First-principles data

| compound | space group | system | functional | remark | result | expt. |
|---|---|---|---|---|---|---|
| Y6MoO12 | R-3 | +3% uniaxial strain along [11-20] | DFT (PBEsol) | - | static dielectric constant 32.7 | - |
| Fe4SiGe3 | Im-3m, #229 | - | DFT (PBEsol) | - | calculated band gap 0.00 eV | - |
| Sn3Ge2C | I-4m2 | -1% uniaxial strain along [001] | HSE06 hybrid DFT | - | lowest optical phonon at the zone centre (negative if imaginary) 52.02 cm⁻¹ | - |
| YCu4Zn2 | I4/mmm, #139 | - | DFT (PBEsol) | without LO-TO splitting | highest zone-center phonon 278 cm-1 | - |
| B4N2PAs | R3m, #160 | uniaxially strained by +1.6% along [11-20] | AM05 | - | density of states within about 0.2 eV of the Fermi level 0.024 states/eV per atom | - |
| Sc3In2AlN6 | P-3m1, #164 | - | r2SCAN meta-GGA | - | lowest optical phonon at the zone centre (negative if imaginary) 77.99 cm⁻¹; mean lattice thermal conductivity at 300 K 7.896 W/(m K); lattice thermal conductivity across the c axis at 300 K 8.841 W/(m K); lattice thermal conductivity along the c axis at 300 K 6.007 W/(m K); mean lattice thermal conductivity at 300 K with a single isotope of each element 7.902 W/(m K) | - |
| YbAgRuSi2 | F222, #22 | - | TPSS | - | density of states within about 0.4 eV of the Fermi level 0.536 states/eV per atom | - |
| CaLaRh2 | P4/mmm, #123 | - | r2SCAN meta-GGA | - | density 7.460 g/cm³; mean distance to the nearest neighbour 3.005 Å; lattice constant a 3.526 Å; lattice constant c 6.887 Å; mean distance from the La site to its 8 nearest neighbours 2.978 Å | - |
| HfZrMoIr | F-43m, #216 | - | PET-OMat-S (machine-learned potential) | - | shear modulus (Hill average) 71.94 GPa; Young's modulus (Hill average) 190.9 GPa; elastic constant C11 311.3 GPa; elastic constant C12 120.3 GPa; elastic constant C44 59.44 GPa; Poisson's ratio (Hill average) 0.327 | - |
| YIn2Cu3O6 | C2/m, #12 | - | DFT (PBEsol) | - | transverse speed of sound in a polycrystal 2.385 km/s; elastic Debye temperature 331.5 K | - |
| Sr2SSe | P4/mmm, #123 | (110) biaxial strain, ε = -1.5% | HSE06 hybrid DFT | - | calculated band gap 3.19 eV | - |
| SrCa2As2 | P-3m1, #164 | (0001) biaxial strain, ε = +2.4% | DFT (PBEsol) | - | calculated smallest direct gap 1.431 eV | - |
| MgSc2Pd3 | P4/mmm | +3.6% uniaxial strain along [110], other dimensions held | PET-OMat-S (machine-learned potential) | - | lowest optical phonon at the zone centre (negative if imaginary) 67.14 cm⁻¹ | - |
| MoFe2Ni | P4/mmm, #123 | at 2.5 GPa | MACE-MPA-0 (machine-learned potential) | - | volume 11.8 Å³/atom | - |
| AuPdSb | F-43m, #216 | - | r2SCAN meta-GGA | - | density 11.02 g/cm³; mean distance to the nearest neighbour 2.750 Å; lattice constant a 6.351 Å; mean distance from the Pd site to its 4 nearest neighbours 2.750 Å | - |
| Ti5VNiPd | Pmm2, #25 | (100) biaxial strain, ε = +4.5% | HSE06 hybrid DFT | - | lowest optical phonon at the zone centre (negative if imaginary) 123.0 cm⁻¹ | - |
| Hg3S2Te | P63mc | - | Stillinger-Weber (force field) | without LO-TO splitting | highest zone-center phonon 338 cm-1 | - |
| Y2ScInN4 | P4/mmm, #123 | (001) biaxial strain, ε_∥ = +3%, ε_⊥ = 0 | DFT (PBEsol) | - | energy relative to the unstrained cell 28.44 meV/atom; mean in-plane stress, positive in tension 10.55 GPa | - |
| MgZn2S2Te | Imm2, #44 | uniaxially strained by -1.6% along [100] | r2SCAN meta-GGA | - | energy relative to the unstrained cell 1.507 meV/atom; uniaxial stress, positive in tension -1.263 GPa | - |
| tetragonal zircon BiVO4 | I4_1/amd, #141 | - | HSE06 hybrid DFT | - | calculated smallest direct gap 3.862 eV | - |
| Gd3Na2InS6 | C2/m, #12 | - | B3PW91 | - | magnetic moment 1.75 μB/atom | - |
| Mg2Zr2Ag | I4/mmm, #139 | - | DFT (PBEsol) | - | density of states within about 0.2 eV of the Fermi level 0.627 states/eV per atom; shear modulus (Hill average) 34.74 GPa; Young's modulus (Hill average) 89.73 GPa; elastic constant C11 122.8 GPa; elastic constant C12 34.08 GPa; elastic constant C13 55.54 GPa | - |
| WV2C3 | Amm2, #38 | - | DFT-LDA | - | magnetic moment 0.00 μB/atom | - |
| SiS2 | Pna2_1, #33 | - | r2SCAN meta-GGA | - | lattice constant a 5.886 Å; lattice constant b 7.792 Å; lattice constant c 5.797 Å; density 2.304 g/cm³; mean distance to the nearest neighbour 2.129 Å | SiS2 (orthorhombic, Ibam): density 2.02 g/cm³ |